Computed values

| Compound | Case | Method | Remark | Result |
|---|---|---|---|---|
| Si(100)-(2×1):H with H–Si–Si–H dimers | O atom (in C5HCuF6O2; bonded to C and Cu; one of 2 alike) of the adsorbed product of the step Si-H* + Cu(hfac)2 → Si-Cu(hfac)* + Hhfac, surface coverage 0.85 nm⁻² | HSE06 ΔSCF on r²SCAN+rVV10 geometries | not checked against measurements; the product may have lower forms; less sure, as electrons probably drifted into a level that the hole pulls down | core-level O 1s binding-energy shift (relative to O bonded to 2 H in gaseous H2O) -3.73 eV |
| Mo(110), with half a layer of O in threefold hollows (2×1) | one impact of a neutral 50 eV Ar atom, incident along the normal, aimed at a point 0.1 Å from the highest Mo atom, on a line that passes 1.77 Å from O 1.1 Å above the top and 1.78 Å from O 1.1 Å above the top, slab at 0 K, depths below the host's highest atom, negative above it | r²SCAN molecular dynamics | one trajectory, not a mean | kinetic energy of the slab (at 116 fs) 9.51 eV; kinetic energy of the slab (at 447.6 fs) 7.37 eV |
| clean α-Al2O3(1-102) | O atom (bonded to C, and to Al of the surface) of intact adsorbed acetic acid, surface coverage 0.82 nm⁻² | r²SCAN+rVV10 | at best metastable, as a reacted form is lower | bond length O-C 1.29 Å; bond length O-Al (to the surface) 1.85 Å; height above the adsorbate-free surface's top heavy atom 1.3 Å |
| amorphous ternary oxide containing indium and gallium in a mole ratio of 1 to 2 | In atom (with a share of the trapped electrons; neighbours O at 2.12, 2.14, 2.14, 2.15 and 2.40 Å; nearest metal Ga at 2.68 Å; 2.22 Å from the defect) at an O vacancy (charge 0; the missing O was bonded to 1 In and 2 Ga; nearest metals Ga at 1.2 Å, In at 2.2 Å, Ga at 2.6 Å, Ga at 2.8 Å and Ga at 3.5 Å) | LAK on r²SCAN geometries | such values missed their lab check, which had only other elements; a learned potential made the glass | quadrupole coupling C_Q of ¹¹⁵In 197 MHz; field-gradient asymmetry η 0.43 |
| hydroxyl-covered monoclinic HfO2(-111) with OH densities of 2.3 nm⁻² (terminal) and 2.3 nm⁻² (bridging) | C atom (in C3H8AlO2; bonded to H, O and 2 C) of the adsorbed product of the step O-AlMe(OiPr)* + H2O → O-Al(OH)(OiPr)* + CH4 (earlier: AlMe2(OiPr) monomer binds at O-H and loses Me as CH4), surface coverage 0.76 nm⁻² | r²SCAN+rVV10 | the product may have lower forms | bond length C-H 1.10 Å; bond length C-O 1.44 Å; shortest bond length C-C 1.51 Å; longest bond length C-C 1.52 Å; height above the adsorbate-free surface's top heavy atom 1.7 Å |
| the reaction CH2CHCH2* → CH2CHCH* + H* on Ir(100) | - | rev-vdW-DF2 | not checked against measurements | reaction energy (each species adsorbed separately) -0.36 eV |
| clean (100)-oriented MgO surface | C atom (bonded to O and Mo; one of 5 alike) of intact adsorbed Mo(CO)6, surface coverage 0.71 nm⁻² | HSE06 ΔSCF on r²SCAN+rVV10 geometries | its lab check passed, but had no case like this; a bond of the surface opens; less sure, as electrons probably drifted into a level that the hole pulls down | core-level C 1s binding energy (from the vacuum level of the adsorbate-free surface, calibrated to one measured line) 291.45 eV |
| the reaction Rh(hfac)(CO)2* → Rh(hfac)(CO)* + CO* on Rh(211) precovered with 5.6 O per nm² | 1.78 nm² cell, hfac: hexafluoroacetylacetonate | optB88-vdW//rev-vdW-DF2 | the same calculation in rev-vdW-DF2 missed its lab check on clean surfaces' barriers; it binds differently on the clean surface | energy of the transition state less that on the clean surface, both relative to the gas 1.75 eV |